First-principles data

Q: What does DFT (LDA) give for Rh2FeHf3 (P4/mmm) (remark: doubtful: it includes the strain energy of another functional's geometry)?
A: The heat of formation is -0.7 eV/atom.

Q: What does hybrid DFT (HSE06) give for BaCa2S3 (P-3m1) (on the lattice of BaSr2S3)?
A: The calculated bandgap is 3.3 eV.

Q: What does DD-r2SCANH give for AlTe (C2/m)?
A: The calculated bandgap is 1.8 eV.

Task: estimate the hybrid DFT (HSE06) result for WVNb (P-3m1).
Answer: calculated bandgap 0.0 eV

Task: estimate the DFT-PBEsol result for Be5Se2Te3 (I-4m2) (at 6 GPa).
Answer: calculated bandgap 1.5 eV

Task: estimate the WC result for NbW4Mo (C2/m) (+1.5% uniaxial strain along [010]).
Answer: average volume per atom 16 Å3/atom

Q: What does SevenNet-l3i5 (machine-learned potential) give for Sr2KO6I (R-3) (-1.5% biaxial strain in the (11-20) plane)?
A: The strain energy E_s is 2.010 meV atom⁻¹ and the direction-averaged in-plane stress σ_ip (positive for tension) is -1.346 GPa.

Q: What does rVV10 give for NiTeSe4 (P-1)?
A: The density of states N(E) averaged over approximately E_F ± 0.2 eV is 0.549 states/eV per atom.

Task: estimate the HISS result for Zn3STe2 (Cmc21).
Answer: calculated minimum direct energy gap 2.969 eV

Task: estimate the hybrid DFT (HSE06) result for InAgBr4 (I-4) (at 3 GPa).
Answer: average volume per atom 30 Å3/atom

Task: estimate the BLYP result for HfK2H6 (P-62m) (+1.5% biaxial strain in the (0001) plane).
Answer: lowest zone-centre optic mode frequency (negative when imaginary) 66.00 cm-1, relative permittivity ε_r (electronic contribution, averaged over directions) 3.474, polarization-averaged long-wavelength refractive index 1.864 and refractive index difference n_e − n_o 0.176

Task: estimate the MACE-MPA-0 (machine-learned potential) result for Pt4CdSc (F-43m).
Answer: longitudinal wave velocity of the polycrystalline aggregate 3.942 km/s, polycrystalline shear wave velocity 1.849 km/s and θ_D from the mean sound velocity 237.9 K